Computed values

With DFT (r2SCAN), we obtain for an O atom (bonded to 1 In and 2 Ga; 3.47 Å from the defect) at interstitial H (charge -1; as a hydroxyl; nearest metals In at 2.5 Å, Zn at 2.7 Å, Zn at 2.7 Å, In at 3.6 Å and Ga at 3.6 Å) in reduced-density amorphous InGaZnO₄ (ρ = 4.75 g cm⁻³) (remark: not checked against measurements; a learned potential made the glass; metals trap two of the electrons, and in HSE06 such forms are almost never as stable as charge +1; without the cell's charged background, about 0.2 eV higher per unit of positive charge; with the core hole its sign may differ) an initial-state O 1s binding-energy shift (relative to its element's mean in the defect-free film) of 0.34 eV and an initial-state O 1s binding-energy shift (relative to the same atom without the defect) of 0.01 eV.
Calculations on an O atom (bonded to 1 In and 2 Ga; 2.31 Å from the defect) at an O vacancy (charge +2; the missing O was bonded to 3 In and 1 Ga; nearest metals In at 2.4 Å, Ga at 2.5 Å, In at 2.5 Å, In at 2.6 Å and Ga at 3.3 Å) in amorphous oxide of In and Ga in the atomic ratio 2:1 with DFT (r2SCAN) (remark: not checked against measurements; a learned potential made the glass; includes a lasting rearrangement of the glass; without the cell's charged background, about 0.2 eV higher per unit of positive charge; with the core hole its sign may differ) yield an initial-state O 1s binding-energy shift (relative to its element's mean in the defect-free film) of 0.37 eV and an initial-state O 1s binding-energy shift (relative to the same atom without the defect) of 0.53 eV.
Calculations on an O atom (neighbours Ga at 1.88 Å (which has 4 O), Zn at 1.93 Å (4 O), Zn at 2.09 Å (4 O), Zn at 2.10 Å (4 O); 1.54 Å from the defect) at an O vacancy (charge +2; the missing O was bonded to 1 Ga and 3 Zn; nearest metals Zn at 1.8 Å, Zn at 2.1 Å, Zn at 2.3 Å, Ga at 2.5 Å and Zn at 3.2 Å) in amorphous oxide of Ga and Zn in the atomic ratio 1:5 with DFT (r2SCAN) (remark: not checked against measurements; a learned potential made the glass; without the cell's charged background, about 0.2 eV higher per unit of positive charge; with the core hole its sign may differ) yield an initial-state O 1s binding-energy shift (relative to its element's mean in the defect-free film) of 0.72 eV and an initial-state O 1s binding-energy shift (relative to the same atom without the defect) of 0.93 eV.
Calculations on an O atom (bonded to 1 In and 3 Zn; 3.80 Å from the defect) at interstitial H (charge +1; as a hydroxyl; nearest metals Zn at 2.3 Å, Zn at 2.4 Å, Zn at 2.8 Å, Zn at 2.8 Å and Zn at 2.8 Å) in amorphous oxide of In and Zn in the atomic ratio 1:5 with DFT (r2SCAN) (remark: not checked against measurements; a learned potential made the glass; without the cell's charged background, about 0.2 eV higher per unit of positive charge; with the core hole its sign may differ) yield an initial-state O 1s binding-energy shift (relative to its element's mean in the defect-free film) of -0.32 eV and an initial-state O 1s binding-energy shift (relative to the same atom without the defect) of 0.02 eV.
Calculations on an O atom (bonded to 1 In and 3 Zn; 3.21 Å from the defect) at an O vacancy holding one H (charge +1; as H on metal; the missing O was bonded to 2 In and 2 Zn; nearest metals Zn at 2.0 Å, In at 2.1 Å, In at 2.4 Å, Zn at 2.5 Å and Zn at 3.5 Å) in amorphous In-Ga-Zn oxide (In:Ga:Zn = 2:1:3) with DFT (r2SCAN) (remark: not checked against measurements; a learned potential made the glass; without the cell's charged background, about 0.2 eV higher per unit of positive charge; with the core hole its sign may differ) yield an initial-state O 1s binding-energy shift (relative to its element's mean in the defect-free film) of -0.21 eV and an initial-state O 1s binding-energy shift (relative to the same atom without the defect) of 0.20 eV.
Calculations on an O atom (bonded to 1 Ga and 2 Zn; to 1 Ga and 3 Zn without the defect; 2.86 Å from the defect) at an O vacancy with one H 4.0 Å away (charge -1; as H on metal; the missing O was bonded to 2 Ga and 2 Zn; the metals nearest to the vacant site are Ga at 1.3 Å, Zn at 1.8 Å, Zn at 2.0 Å, Zn at 3.1 Å and Ga at 3.6 Å) in amorphous In-Ga-Zn oxide (In:Ga:Zn = 1:3:6) with DFT (r2SCAN) (remark: not checked against measurements; a learned potential made the glass; metals trap two of the electrons, and in HSE06 such forms are almost never as stable as charge +1; includes a lasting rearrangement of the glass; without the cell's charged background, about 0.2 eV higher per unit of positive charge; with the core hole its sign may differ) yield an initial-state O 1s binding-energy shift (relative to its element's mean in the defect-free film) of -0.83 eV and an initial-state O 1s binding-energy shift (relative to the same atom without the defect) of -0.34 eV.
With DFT (r2SCAN), we obtain for an O atom (bonded to 1 In and 3 Zn; to 2 In and 2 Zn without the defect; 1.55 Å from the defect) at an O vacancy with one H 3.3 Å away (charge -1; as H on metal; the missing O was bonded to 2 In and 2 Zn; the metals nearest to the vacant site are In at 1.6 Å, Zn at 1.8 Å, Zn at 2.0 Å, Zn at 2.3 Å and Zn at 3.6 Å) in amorphous In-Ga-Zn-O (In:Ga:Zn = 5:1:6) (remark: not checked against measurements; a learned potential made the glass; it may ionize in a larger cell; metals trap two of the electrons, and in HSE06 such forms are almost never as stable as charge +1; without the cell's charged background, about 0.2 eV higher per unit of positive charge; with the core hole its sign may differ) an initial-state O 1s binding-energy shift (relative to its element's mean in the defect-free film) of -0.17 eV and an initial-state O 1s binding-energy shift (relative to the same atom without the defect) of 0.18 eV.
Calculations on an O atom (bonded to 4 Zn; 3.95 Å from the defect) at interstitial H (charge -1; as a hydroxyl; nearest metals Ga at 2.3 Å, Zn at 2.4 Å, Ga at 2.6 Å, Ga at 2.7 Å and Zn at 2.8 Å) in amorphous Ga-Zn oxide (Ga:Zn = 1:2) with DFT (r2SCAN) (remark: not checked against measurements; a learned potential made the glass; it may ionize in a larger cell; metals trap two of the electrons, and in HSE06 such forms are almost never as stable as charge +1; without the cell's charged background, about 0.2 eV higher per unit of positive charge; with the core hole its sign may differ) yield an initial-state O 1s binding-energy shift (relative to its element's mean in the defect-free film) of -0.15 eV and an initial-state O 1s binding-energy shift (relative to the same atom without the defect) of 0.08 eV.